Calculated properties

compound, symmetry, method, plasma frequency [eV], rms Fermi velocity [×10⁵ m/s], resistivity times mean free path [×10⁻¹⁶ Ω m²], lowest plasma frequency [eV], highest plasma frequency [eV], resistivity times mean free path along best axis [×10⁻¹⁶ Ω m²]
Sn6SbTe3Se2, C2/m, r²SCAN+rVV10, 3.47, 6.41, 28.8, 3.29, 3.75, 25.6